First-principles data

[harmonic transition-state theory on optB88-vdW//rev-vdW-DF2] HCOOH* → CHOH* + O* on EtCp-precovered Rh(111) (1.9 EtCp/nm²), surface cell area 1.57 nm² (remark: the same calculation in rev-vdW-DF2 missed its lab check on clean surfaces' barriers; any barrier to entering the layer is left out): log10 of the reaction probability per collision from the gas (300 °C, if the layer doesn't block it) = -5.9
[harmonic transition-state theory on RPBE//rev-vdW-DF2] reaction Mo((CH3)3CN)2(N(CH3)2)2* → Mo((CH3)3CN)(N(CH3)2)2* + (CH3)3CN* on Mo(110) precovered with 4.6 CO per nm², surface cell area 1.75 nm² (remark: any barrier to entering the layer is left out; may be too fast, as any rise to the separated fragments isn't counted): log10 of the reaction probability per collision from the gas (300 °C, if the layer doesn't block it) = -16.5